| Formula | Symmetry | Functional | Remark | Result |
|---|---|---|---|---|
| ZrSe | P63/mmc | r²SCAN | - | abs. cross section per particle volume (small sphere in water, 400–700 nm) 18 μm²/μm³; abs. cross section per particle volume (small sphere in water, 700–1350 nm) 5.9 μm²/μm³ |
| MgZrZn11 | #12 | r²SCAN | - | K_0 95 GPa |
| Y2RuAu | #123 | r²SCAN | - | EFG V_zz (Y) 2.52 ×10²¹ V/m²; asymmetry parameter η of the Y EFG tensor 0.71; EFG V_zz (Ru) -7.22 ×10²¹ V/m²; asymmetry parameter η of the Ru EFG tensor 0.00; Ru quadrupolar coupling magnitude 80.3 MHz; maximum ruthenium nuclear quadrupole resonance (NQR) frequency 24.1 MHz |
| lanthanum copper oxysulfide | #129 | r²SCAN | - | pressure derivative of the band gap -5.6 meV/GPa; calculated hydrostatic deformation potential of the gap (dE_g/dlnV) 0.50 eV; calculated dE_g^dir/d ln V 0.50 eV; bulk modulus under hydrostatic loading 89.1 GPa |
| silver indium tungstate | #13 | r²SCAN shifted to the HSE06 gap | - | refractive index n (λ → ∞) 2.21; high-frequency relative permittivity 4.88; refractive index at 589 nm 2.29; optical anisotropy Δn in the long-wavelength limit 0.132; birefringence at 589 nm 0.157; ν_d 19 |
| Pb3TiO5 | #4 | r²SCAN | - | mean Pb Bader volume 25.1 Å^3; mean Ti Bader volume 8.5 Å^3; mean O Bader volume 15.8 Å^3 |
| Y2IrPtSi4 | #38 | r²SCAN | - | abs. cross section per particle volume (small sphere in water, 400–700 nm) 19 μm²/μm³; abs. cross section per particle volume (small sphere in water, 700–1350 nm) 6.7 μm²/μm³ |
| ScFeGe | #189 | r²SCAN | metallic, and in good metals electrons carry most of the heat | electronic contribution to the thermal conductivity (WF law, PBEsol, 300 K) 2.0 W/mK; Pugh's ratio B/G 1.51; longitudinal speed of sound 5.97 km s⁻¹; shear sound velocity 3.54 km s⁻¹; mean sound velocity v_m 3.92 km s⁻¹; T_D 460 K; minimum lattice thermal conductivity κ_min 1.1 W/mK |
| Au4AlP10 | R3m | r²SCAN | - | average interband ε₂ between 800 and 2500 nm 5.8 |
| ZrPd7Al2 | I4/mmm | r²SCAN | - | mean Zr Bader volume 12.6 Å^3; mean Pd Bader volume 19.5 Å^3; mean Al Bader volume 5.7 Å^3 |
| Yb2CuGe6 | #12 | r²SCAN | - | bandgap calculated with spin–orbit coupling (SOC) 0.00 eV |
| CaMn2SbO4 | #15 | r²SCAN+U | - | d_NN(Mn–O) 2.08 Å; d_NN(Sb–O) 2.29 Å; d_NN(Ca–O) 2.35 Å |
| NiPtSnO6 | P42nm | r²SCAN+U | - | elastic constant C11 173 GPa; elastic constant C12 136 GPa; elastic constant C13 126 GPa; elastic constant C33 391 GPa; elastic constant C44 86.4 GPa; elastic constant C66 154 GPa |
| CoZnGa4 | #72 | r²SCAN | - | CIELAB lightness 80; CIE a* 2; CIELAB b* (+ yellow, − blue) 0.00; CIELAB chroma C* 2 |
| La2Al3Ge | R-3m | r²SCAN | - | shortest Al–Al bond length 2.85 Å; d_NN(Al–Ge) 2.88 Å; d_NN(La–Al) 3.32 Å |
| Nb2S | C2/m | r²SCAN | - | electronic density of states at the Fermi level N(E_F) 0.55 per eV per atom |